Simulation summary

[r²SCAN] Pt2 Rh1 Sn1 (space group P4/mmm, No. 123): volume = 16 Å³/atom
[AM05] YZnPO (space group P4/nmm) (remark: doubtful: it includes the strain energy of another functional's geometry): ΔE_f = -1.9 eV per atom
[HSE06] B1 Co2 (space group C2/m, No. 12): theoretical energy gap = 0.0 eV; vs experiment: B1 Co2 (I4/mcm): band gap = 0 eV (a metal, no gap)
[PBEsol] Bi1 Li1 O1 Se1 (space group P4/nmm, No. 129), -2.25% biaxial (001) strain at constant perpendicular cell length: theoretical direct gap E_g,dir = 1.608 eV
[PET-OMat-S (machine-learned potential)] TaRu5Si4 (space group P4/mmm): lowest ω_opt(Γ) (< 0 if imaginary) = 39.77 cm-1
[HSEsol] Fr1 La1 S2 (space group P6_3/mmc, No. 194): theoretical direct gap E_g,dir = 3.489 eV
[HSE06] Co1 In1 Ni1 Sc1 (space group F-43m, No. 216) (remark: without LO-TO splitting): highest optical phonon frequency at Γ = 249 cm-1
[vdW-DF3-opt2] CaIn4Sb2 (space group C2/m): ΔE_f = -0.2 eV per atom
[r²SCAN] Cl3 Hg1 I1 Li2 (space group P1, No. 1) (remark: without LO-TO splitting): highest optical phonon frequency at Γ = 367 cm-1
[r²SCAN] As2 Ga1 In2 P1 (space group I-4m2, No. 119): volume = 26 Å³/atom
[PET-OMat-S+D3(BJ) (machine-learned potential)] InAlP2 (space group P-4m2), +2% biaxial strain in the (001) plane: strain energy E_s = 5.716 meV/atom, mean biaxial stress (tension positive) = 2.008 GPa
[LDA] Ag1 As1 Ga2 Te2 (space group I-4m2, No. 119) (remark: without LO-TO splitting): highest optical phonon frequency at Γ = 253 cm-1
[r²SCAN] Cu4 Sn1 (space group I4/m, No. 87), (001) biaxial strain, ε = +1.6%: D(E) averaged from about 0.2 eV below to about 0.2 eV above E_F = 0.248 states/eV per atom, mean biaxial stress (tension positive) = 1.144 GPa
[SevenNet-l3i5 (machine-learned potential)] Sb1 Y2 (space group P4/nmm, No. 129): stiffness matrix element C44 = 14.71 GPa, Poisson's ratio (Hill) = 0.354, polycrystalline longitudinal sound velocity = 4.014 km/s, transverse elastic wave velocity in the polycrystal = 1.906 km/s, Debye temperature from elastic constants = 209.2 K
[HISS+SOC] Hg1 Pb1 Se4 Sn2 (space group C2/m, No. 12): volume = 27 Å³/atom
[PET-MAD-S 1.6 (machine-learned potential)] ordered Sn0.4Ge0.2Si0.4 (space group R-3m, No. 166), (0001) biaxial strain, ε = -0.8% (remark: without LO-TO splitting): highest optical phonon frequency at Γ = 425 cm-1
[PBEsol] Ga6N2P2BiSb (space group P1): D(E) averaged from about 0.4 eV below to about 0.4 eV above E_F = 0.178 states/eV per atom, highest zone-center phonon frequency of the computed cell = 564.7 cm-1, alloy formation enthalpy from the Cm parent compounds Ga3NPSb and Ga3NPBi = 4.396 meV/atom
[PET-OMAD-S (machine-learned potential)] Al1 Se1 (space group P6_3/mmc, No. 194) (remark: doubtful: it includes the strain energy of another functional's geometry): ΔE_f = -0.3 eV per atom
[SevenNet-0 (machine-learned potential)] Mg1 Mn4 Se2 Te3 (space group I-4m2, No. 119): volume = 30 Å³/atom
[HSE06] As2 In5 N1 P2 (space group R3m, No. 160), external pressure of 3 GPa: volume = 24 Å³/atom
[r²SCAN+rVV10] P1 Sr2 (space group R-3m, No. 166): D(E) averaged from about 0.4 eV below to about 0.4 eV above E_F = 0.465 states/eV per atom
[PET-OMAD-S (machine-learned potential)] IrRhPt10 (space group I4/mmm), +3% biaxial strain in the (001) plane, other dimensions held (remark: without LO-TO splitting): highest optical phonon frequency at Γ = 188 cm-1
[PBEsol] Al2 K1 Nb1 O6 (space group C2/m, No. 12): ΔE_f = -2.6 eV per atom
[N12] AuCu I, under uniaxial strain of -2.4% in the [001] direction (remark: without LO-TO splitting): highest optical phonon frequency at Γ = 199 cm-1